DFT results

Task: estimate the HSE06 result for Cs₂LiSbCl₆ (space group Fm3̄m).
Answer: calculated band gap 3.7 eV

Task: estimate the r2SCAN+rVV10 result for the CuScSe₂(001) surface (space group C2/m).
Answer: surface energy 0.4 J/m²

Task: estimate the HSE06 result for Ag₂BeSiS₄ (space group I4̄).
Answer: calculated least direct gap 3.53 eV and calculated band gap with spin-orbit coupling 3.38 eV

Task: estimate the r2SCAN result for LuCoC₂ (space group Amm2).
Answer: bulk modulus 189 GPa